{"formula": "In₃Al₂P₄As", "sg": "#160", "xc": "SevenNet-0 (machine-learned potential)", "remark": "without LO-TO splitting", "highest-frequency Γ mode without LO–TO splitting [1/cm]": 399}
{"formula": "Ru₅Co₃", "sg": "#229", "xc": "PET-OMat-S (machine-learned potential)", "remark": "without LO-TO splitting", "highest-frequency Γ mode without LO–TO splitting [1/cm]": 244}
{"formula": "Zn₂SeTe", "sg": "#156", "xc": "PET-OMAD-S (machine-learned potential)", "remark": "without LO-TO splitting", "highest-frequency Γ mode without LO–TO splitting [1/cm]": 228}
{"formula": "Y₆IrSe₁₂", "sg": "#148", "xc": "MACE-MPA-0 (machine-learned potential)", "remark": "without LO-TO splitting", "highest-frequency Γ mode without LO–TO splitting [1/cm]": 176}